Simulation summary

Q: What does DFT-HSE06 give for the neutral point defect Al_Ga (site 1 of 2) in In3Ga2Al3N8 [#35] (32-atom simulation cell, with respect to the elemental phases) (remark: doubtful: it includes the strain energy of another functional's geometry)?
A: The energy of formation is -1.76 eV.

Task: estimate the DFT-HSE06 result for the neutral point defect v_Ni (site 1 of 4) in Sc3Ni8In [#160] (36-atom simulation cell, with respect to the elemental phases) (remark: doubtful: it includes the strain energy of another functional's geometry).
Answer: energy of formation 1.34 eV